We ran PBE on CuPt-ordered Ga2AsSb (R3m) (on the lattice of Al2AsSb) and found that its lowest optical phonon at the zone centre (negative if imaginary) is 48.78 cm⁻¹.
When a 2D form of HfSn3S8 (strained +2% along both in-plane axes) is calculated with PBEsol, the ionization energy is 6.86 eV.
We ran PBEsol on NiAgAl2 (R-3m) and found that its mean Fermi velocity is 7.464 10⁵ m/s, its Drude plasma energy (mean over directions) is 6.702 eV, its Drude plasma energy (in the basal plane) is 6.347 eV, its Drude plasma energy (along c) is 7.360 eV, its resistivity times mean free path, ρλ (mean over directions) is 9.503 10⁻¹⁶ Ω m² and its resistivity times mean free path, ρλ (in the basal plane) is 9.549 10⁻¹⁶ Ω m².
We ran PBE0 on orthorhombic SnGeHf2O8 (Cmm2, no. 35) (at p = 2 GPa) and found that its calculated band gap is 4.83 eV.